orthorhombic Ti4AlC2 (Cmcm, orthorhombic) / r²SCAN / shear modulus μ 115.9 GPa / modulus of elasticity 283 GPa
triclinic In5SnAs3Te (P1, triclinic) / r2SCAN+rVV10 / shear modulus μ 23 GPa / modulus of elasticity 60 GPa
monoclinic CaCu(SeO3)2 (C2/c, monoclinic) / r2SCAN+U / shear modulus μ 27 GPa / modulus of elasticity 71 GPa
NbSb (Cmcm) / r²SCAN / shear modulus μ 73 GPa / modulus of elasticity 185 GPa
InGaS3 (P61) / r2SCAN+rVV10 / shear modulus μ 20 GPa / modulus of elasticity 50 GPa
trigonal La4Sb2I3 (P-3m1, trigonal) / r2SCAN+rVV10 / shear modulus μ 13 GPa / modulus of elasticity 35 GPa
marcasite-type RuN2 / r²SCAN / shear modulus μ 181 GPa / modulus of elasticity 454 GPa
cubic Fe5Co24 (I-43m, cubic) / r²SCAN / shear modulus μ 71 GPa / modulus of elasticity 191 GPa
rhombohedral In3Se2 (R-3m, rhombohedral) / r²SCAN / shear modulus μ 11 GPa / modulus of elasticity 28 GPa
MoCr3 (Cmcm) / r²SCAN / shear modulus μ 118 GPa / modulus of elasticity 278 GPa
BiGeTe3 (P-31m) / r2SCAN+D4 / shear modulus μ 12 GPa / modulus of elasticity 30 GPa
cubic Li2PdIn (F-43m, cubic) / PBEsol / shear modulus μ 23 GPa / modulus of elasticity 61 GPa
CaCu5-type YNi5 / r²SCAN / shear modulus μ 79 GPa / modulus of elasticity 204 GPa
orthorhombic La2Ti2O7 (Cmc2_1, orthorhombic) / r²SCAN / shear modulus μ 71 GPa / modulus of elasticity 183 GPa
V3C (C2221) / r²SCAN / shear modulus μ 99 GPa / modulus of elasticity 259 GPa
hexagonal ZnIn (P6_3/mmc, hexagonal) / r²SCAN / shear modulus μ 20 GPa / modulus of elasticity 54 GPa